At the DFT (PBE) level, triclinic In3GaSe5S (P1, No. 1) shows an energy of mixing from In3GaS6 and In3GaSe6 in the R3 structure of 3.196 meV/atom.